[MACE-MPA-0 (machine-learned potential)] tetragonal Al2La4O in No. 139: modulus of rigidity (Hill average) = 23.90 GPa, E_VRH = 61.90 GPa, second-order elastic constant C11 = 103.1 GPa, second-order elastic constant C12 = 37.33 GPa, second-order elastic constant C13 = 30.95 GPa, second-order elastic constant C33 = 63.37 GPa
[HSE06] orthorhombic B3Al4As6P in No. 44: computed lowest direct bandgap = 1.087 eV
[r²SCANh] SrCaO2 in R-3m, -1% biaxial strain in the (0001) plane: computed lowest direct bandgap = 4.953 eV
[mBEEF] CoIrGe2 in P21 (remark: doubtful: it includes the strain energy of another functional's geometry): ΔH_f = -0.2 eV per atom
[r2SCAN] orthorhombic IrFe5 in No. 65: DOS within ~0.2 eV of E_F = 0.502 states/eV per atom, spin polarization near the Fermi level = -49.90 %, highest spin moment of any atom = 2.955 μ_B
[vdW-DF-cx] Au4AlGa3Te8 in P1, on the lattice of Ag4AlGa3Te8: computed energy band gap = 0.3 eV
[PBEsol] tetragonal Al4CoGd2Si2 in No. 139, +3% shear strain between [110] and [001]: magnetization M = 1.6 μB per atom
[PBEsol] tetragonal ordered Hf0.5Zr0.5O2 in No. 115, +1.2% biaxial strain in the (001) plane: lowest zone-centre optic mode frequency (negative when imaginary) = 65.68 cm^-1, mean electronic dielectric constant ε_∞ = 5.381, direction-averaged n(0) = 2.320, birefringence Δn (n_e − n_o) = -0.144
[MACE-MPA-0 (machine-learned potential)] orthorhombic RhLaSi2 in No. 63, -1% uniaxial strain along [010]: energy difference ΔE with respect to the unstrained lattice = 0.779 meV atom⁻¹, stress along the uniaxial loading direction (positive for tension) = -1.274 GPa
[HISS] Nb2NiAs in P21/m: computed energy band gap = 0.0 eV
[r2SCAN] monoclinic ordered Al0.25Ga0.75P0.5As0.5 in No. 8, at 2 GPa: unit-cell parameter a = 12.95 angstrom, b = 3.903 angstrom, unit-cell parameter c = 6.756 angstrom, density = 4.426 g/cm³, average nearest-neighbor distance = 2.368 angstrom, shortest Al–X distance (X in the first shell) = 2.371 angstrom
[HSE06] rhombohedral Sn3Te4 in No. 166: computed energy band gap = 0.0 eV
[LAK] cubic SnCr3 in No. 223, on the lattice of Cr3Al: magnetization M = 0.0 μB per atom
[MACE-MPA-0 (machine-learned potential)] tetragonal NiPt2HfGe2 in No. 115: second-order elastic constant C11 = 128.9 GPa, second-order elastic constant C12 = 119.7 GPa, second-order elastic constant C13 = 88.69 GPa, second-order elastic constant C33 = 183.2 GPa, second-order elastic constant C44 = -39.58 GPa
[LDA] orthorhombic Cu7Ni5 in No. 65: magnetization M = 0.1 μB per atom
[SG4] CsCaBi in P4/nmm, at 3 GPa (remark: doubtful): direction-averaged hole mass m_h (harmonic mean) = 1.200 m₀
[r2SCAN] tetragonal Ca2SrBaP2O in No. 107: bulk modulus = 56 GPa
[PBEsol] V4CrRu in P4/mmm: DOS within ~0.2 eV of E_F = 0.593 states/eV per atom
[r2SCAN] Cu2MgSnS2Se2 in C2: ⟨d_NN⟩ (Mg site, 4-fold coordination) = 2.516 angstrom
[HSE06] orthorhombic Ag14IrCo in No. 65 (remark: doubtful: it includes the strain energy of another functional's geometry): ΔH_f = 0.1 eV per atom
[PBEsol] hcp Co, -1.6% uniaxial strain along [1-100] (remark: doubtful): ⟨v_F⟩ = 3.449 10⁵ m/s
[HSE12s] tetragonal Co2YSi2 in No. 139: computed energy band gap = 0.0 eV
[PBEsol] triclinic SnCdGe2P3As in No. 1: reflectance at 589 nm = 47.99 %, 589 nm refractive index = 3.999, Im(ñ) at 589 nm = 2.401, 193 nm refractive index = 0.985, Im(ñ) at 193 nm = 2.465
[r2SCAN] Nb10PdPt in C2/m: average volume per atom = 17 Å³/atom